Calculated properties

compound & symmetry & system & functional & remark & result \\
\hline
potassium hexafluorobromate(V) & R-3m, No. 166 & Rb-for-K substitution, 1 in every 8 substituted & DD-RSH-CAM & - & computed width of the largest electronic gap close to E_F 8.050 eV; computed occupied-unoccupied gap 8.050 eV \\
(110) Ga1 Ir2 W1 surface & P4/mmm, No. 123 & t_film = 8.0 Å & LDA & doubtful: it includes the strain energy of another functional's geometry & surface energy γ 3.19 J/m2 \\
(010) eta-AuSn4 surface & Ccce, No. 68 & t_film = 11.7 Å & r2SCAN & - & vacuum work function 4.11 eV \\
Cd1 Hg1 Mg2 Se4 & P1, No. 1 & Sb-for-Hg substitution, 1 in every 4 substituted & r2SCAN & - & total magnetic moment per cell 1 μ_B; max. atomic spin moment m_s 0.376 μ_B \\
MoVSeTe3 & C2/m & sheet, 2 layers & rVV10 & - & vacuum work function 5.01 eV \\
ordered Ga0.875Al0.125Se & P3m1, No. 156 & neutral Ga vacancy (site 7 of 7), 48-atom host supercell & HSE06+D3(BJ) & - & computed width of the largest electronic gap close to E_F 0.692 eV; computed occupied-unoccupied gap 0.000 eV \\
TiAg2Al & Fm-3m & - & vdW-DF2 & - & N(E) within ~0.4 eV of E_F 0.838 states/eV per atom \\
Al4 Co2 Ni1 Ru1 & P4/mmm, No. 123 & Mn-for-Ru substitution, 1 in every 4 substituted & r2SCAN & doubtful: the cells may be in different spin or electronic states, so their differences needn't come from the stated change & a 5.743 Å; lattice parameter c 2.919 Å; mean dopant–neighbour distance over the 8 closest atoms 2.565 Å; ΔV_atom/V_atom 0.553 % \\
Hf1 In1 Pd6 & P4/mmm, No. 123 & - & PBEsol & - & N(E) within ~0.4 eV of E_F 0.466 states/eV per atom \\
(010) Bi1 Ga1 Se3 surface & P21/m, No. 11 & t_film = 15.6 Å & PET-OMAD-S (machine-learned potential) & doubtful: the cells may differ in a second way, such as a distortion that only some of them made, so their differences needn't come from the stated change & surface energy γ 0.17 J/m2 \\
Y2PdGe & P21/m & (010) surface, 12.8 Å film & PBEsol & - & N(E) within ~0.2 eV of E_F 0.480 states/eV per atom \\
As2 Ni1 Sr1 Ta1 & F222, No. 22 & - & SCAN+rVV10 & - & mean atomic volume 20.2 Å³/atom \\